Simulation summary

According to DFT-PBEsol, CuCsSe in P6<sub>3</sub>/mmc, hexagonal has a mass density of 5.554 g/cc, a ⟨d<sub>NN</sub>⟩ of 2.820 Å, a lattice parameter along the a axis of 4.171 Å, a lattice parameter c of 10.93 Å and a ⟨d<sub>NN</sub>⟩ (Cs site, 12-fold coordination) of 3.642 Å. According to hybrid DFT (HSE06), VMgF<sub>6</sub> in C2/m, monoclinic (C2/m-type order, 56% pairs of dissimilar atoms) has a mass density of 2.781 g/cc, a ⟨d<sub>NN</sub>⟩ of 1.815 Å, a lattice parameter along the a axis of 17.80 Å, a cell parameter along the b axis of 5.445 Å, a lattice parameter c of 7.769 Å and a conventional-cell β of 115.8 degrees. According to DFT-PBEsol, MnTiCaP<sub>2</sub> in I-4m2, tetragonal has a mass density of 4.229 g/cc, a ⟨d<sub>NN</sub>⟩ of 2.517 Å, a lattice parameter along the a axis of 3.860 Å, a lattice parameter c of 10.80 Å and a ⟨d<sub>NN</sub>⟩ (Ti site, 4-fold coordination) of 2.392 Å. At the DFT (r2SCAN) level, Cr<sub>5</sub>VTa<sub>4</sub> in P4/mmm, tetragonal shows a mass density of 12.12 g/cc, a ⟨d<sub>NN</sub>⟩ of 2.629 Å, a lattice parameter along the a axis of 3.053 Å, a lattice parameter c of 15.22 Å and a mean first-shell distance at the Cr site of 2.728 Å. According to DFT (r2SCAN), Sn4S3Te in C2/m has a mass density of 5.497 g/cc, a ⟨d<sub>NN</sub>⟩ of 2.864 Å, a lattice parameter along the a axis of 14.13 Å, a cell parameter along the b axis of 4.202 Å, a lattice parameter c of 7.187 Å and a conventional-cell β of 98.48 degrees. At the DFT (r2SCAN) level, BePb4S5 in R-3m shows a mass density of 7.034 g/cc, a ⟨d<sub>NN</sub>⟩ of 2.833 Å, a lattice parameter along the a axis of 4.006 Å, a lattice parameter c of 50.85 Å and a ⟨d<sub>NN</sub>⟩ (Be site, 6-fold coordination) of 2.589 Å. According to DFT (r2SCAN), NbIrCo in P63/mmc has a mass density of 13.79 g/cc, a ⟨d<sub>NN</sub>⟩ of 2.519 Å, a lattice parameter along the a axis of 4.232 Å, a lattice parameter c of 5.345 Å and a ⟨d<sub>NN</sub>⟩ (Ir site, 14-fold coordination) of 2.769 Å. At the DFT-PBEsol level, VCoFe6Pt2Ni6 in Cm (remark: doubtful) shows a mass density of 10.77 g/cc, a ⟨d<sub>NN</sub>⟩ of 2.484 Å, a lattice parameter along the a axis of 10.14 Å, a cell parameter along the b axis of 5.039 Å, a lattice parameter c of 8.746 Å and a conventional-cell β of 125.0 degrees. According to DFT (r2SCAN), GaV<sub>6</sub>N in R-3, rhombohedral has a mass density of 6.423 g/cc, a ⟨d<sub>NN</sub>⟩ of 2.059 Å, a lattice parameter along the a axis of 7.250 Å, a lattice parameter c of 6.634 Å and a mean first-shell distance at the V site of 1.977 Å. According to DFT (r2SCAN), Sr3Pd3Ga2Sn in Imm2 has a mass density of 6.665 g/cc, a ⟨d<sub>NN</sub>⟩ of 2.804 Å, a lattice parameter along the a axis of 8.737 Å, a cell parameter along the b axis of 13.03 Å and a lattice parameter c of 7.358 Å. According to hybrid DFT (HSE06), tetragonal CdTaNO2 in P4mm, No. 99 has a mass density of 8.504 g/cc, a ⟨d<sub>NN</sub>⟩ of 2.029 Å, a lattice parameter along the a axis of 3.759 Å, a lattice parameter c of 4.689 Å and a ⟨d<sub>NN</sub>⟩ (Cd site, 8-fold coordination) of 2.624 Å. According to r2SCAN+rVV10, CTe2 in Pa-3 (at 2 GPa) has a mass density of 4.862 g/cc, a ⟨d<sub>NN</sub>⟩ of 1.904 Å and a minimum pair distance r<sub>min</sub> around Te sites of 1.904 Å.